Calculations on the band of the P-H stretch of PH2 bonded to Si (2 modes per cell) at the reacting site after the step PH3(g) → PH2* + H* (at the two atoms of one dimer (bare Si and bare C)) on Si(001)-2×1 surface without adsorbates (slab model with a cell area of 2.4 nm²) with DFT (PBEsol) (remark: the product may have lower forms) yield a harmonic vibrational frequency (intensity-weighted average) of 2268 1/cm.
With r2SCAN meta-GGA, we obtain for a C–O defect pair (C_Si–Oᵢ) in α-quartz silica (charge 0, C1 symmetry, local vibrational mode: the 5th highest of 5, in a phonon gap) (remark: its lab check passed, but had no case like this; may lie within the host's longitudinal optical band) an ω_harm of 907 1/cm, a harmonic frequency with ¹³C substituted for ¹²C at the defect C atom of 905 1/cm and a harmonic vibrational frequency with ¹⁸O substituted for ¹⁶O at the defect O atom of 903 1/cm.